Calculated properties

BaZn2GeSn (space group I4mm) / DFT-r2SCAN / DOS within ~0.2 eV of EF 0.211 states/eV per atom / direction-averaged Drude plasma frequency 3.389 eV / ab-plane unscreened plasma frequency 3.724 eV / unscreened plasma frequency along c 2.592 eV / direction-averaged ρλ 35.28 10⁻¹⁶ Ω m² / basal-plane ρλ 30.19 10⁻¹⁶ Ω m²
Hf3V2CN4 (space group P3m1), on the lattice of Nb3V2CN4 / DFT-r2SCAN / DOS within ~0.2 eV of EF 0.333 states/eV per atom / near-EF spin polarization -3.89 %
KLiBe2P2 (space group C2/m) / LC-ωPBE / average volume per atom 16.8 Å3/atom
HfRuRh2B (space group P4/mmm) / MACE-MPA-0 (machine-learned potential) / Hill shear modulus 111.3 GPa / Young's modulus E in the Hill approximation 289.6 GPa / elastic constant C11 436.5 GPa / elastic constant C12 136.1 GPa / elastic constant C13 146.2 GPa / elastic constant C33 450.9 GPa